Si, S at a substitutional site next to Al at a substitutional site, in its lowest form at each charge by DD-r2SCAN -> lowest eigenvalue of the elastic dipole tensor in charge state 0 (positive for lattice expansion) -0.6 eV, middle principal value of the elastic dipole tensor Pij at q = 0 (positive = expands the crystal) 0.8 eV, largest principal value of the elastic dipole tensor in charge state 0 (positive for lattice expansion) 9.4 eV
HfZrO4 [Pc], La on Hf's site next to N on O's site, an ordered alloy, in its lowest form at each charge by DD-r2SCAN (remark: not checked against measurements) -> lowest eigenvalue of the elastic dipole tensor in charge state 0 (positive for lattice expansion) 14.2 eV, middle principal value of the elastic dipole tensor Pij at q = 0 (positive = expands the crystal) 17.0 eV, largest principal value of the elastic dipole tensor in charge state 0 (positive for lattice expansion) 30.1 eV
cubic Sc2O3 [Ia-3], F on O's site next to F on O's site, in its lowest form at each charge by HSE06 hybrid DFT (remark: the pair may not be bound; not checked against measurements) -> P_min (q = +2, EF at VBM), lowest principal value of the elastic dipole tensor Pij (P > 0 for expansion) 2.1 eV, second-largest principal value of the elastic dipole tensor Pij at q = +2 with the Fermi level at the valence band edge (positive sign for expansion) 4.3 eV, most positive principal value of the elastic dipole tensor for charge state +2, Fermi level pinned at the VBM (positive for an expansive defect) 4.8 eV
monoclinic HfO2 [P21/c, No. 14], interstitial H atom next to Sr replacing Hf, in its lowest form at each charge by DD-r2SCAN (remark: not checked against measurements) -> P_min (q = -1, EF at VBM), lowest principal value of the elastic dipole tensor Pij (P > 0 for expansion) 12.2 eV, second-largest principal value of the elastic dipole tensor Pij at q = -1 with the Fermi level at the valence band edge (positive sign for expansion) 19.2 eV, most positive principal value of the elastic dipole tensor for charge state -1, Fermi level pinned at the VBM (positive for an expansive defect) 27.1 eV